bare, unpassivated (110) NiAl, surface Ni atom (bonded to 6 Al and 4 Ni, and to Cl of the adsorbate; 0.2 Å below the adsorbate-free surface's top heavy atom; one of 3 alike) beside reacted WCl6 (split into Cl4W (on Al and Ni) and 2 × Cl (on Al and Ni)), coverage 1.08 per nm² / r2SCAN+rVV10 (remark: other products may be lower) / shortest bond length Ni-Al 2.38 Å / longest bond length Ni-Al 2.64 Å / shortest bond length Ni-Ni 2.77 Å / longest bond length Ni-Ni 2.88 Å / bond length Ni-Cl (to the adsorbate) 2.37 Å